{"compound": "TiZr₂GeO₈", "space_group": "Cmm2", "system": "neutral Ge antisite on the Zr site (site 1 of 2), 24 atoms/cell", "method": "DD-RSH-CAM", "calculated widest gap near the Fermi level [eV]": 4.838, "calculated gap between filled and empty levels [eV]": 4.838}
{"compound": "CrBiS₃", "space_group": "P1̄", "system": "Sn substituting for Bi, substituted fraction x = 1/6", "method": "HSE06", "calculated widest gap near the Fermi level [eV]": 0.328, "calculated gap between filled and empty levels [eV]": 0.129, "net spin moment of the cell [μB]": 17, "largest spin moment on one atom [μB]": 3.100}